We ran PET-MAD-S 1.6+D3(BJ) (machine-learned potential) on Sn2TiS4Se2 in P3m1 and found that its elastic constant C44 is 10.66 GPa and its νH is 0.252.